Simulation summary

Task: estimate the r²SCAN + dilute-defect thermodynamics result for W on Al's site paired with interstitial Al in Al5 W1 (space group P6₃22) (lowest such form found) (remark: not checked against measurements).
Answer: effective (Arrhenius) formation energy at 300 °C (stoichiometric crystal) 6.25 eV, effective (Arrhenius) formation energy at 300 °C (0.2 at.% excess Al) 7.47 eV and effective (Arrhenius) formation energy at 300 °C (0.2 at.% excess W) 4.75 eV